When C15 LaPt2 (space group Fd-3m, #227) is calculated with r²SCAN, the net spin moment is 0.00 μB per atom.

When hexagonal cesium molybdenum sulfide CsMo3S3 (space group P6_3/m, #176) is calculated with r²SCAN, the volume is 24.3 A^3/atom.

We ran r2SCANh on WAl35As18P18 (space group Pm) (remark: the magnetic order is undecided) and found that its highest magnetic moment on any atom is 0.53 μ_B and its magnetization is 0.01 T.

We ran r2SCAN+rVV10 on triclinic cadmium zinc rhenium telluride Cd8Zn3ReTe12 (space group P1, #1) and found that its volume is 32.6 A^3/atom.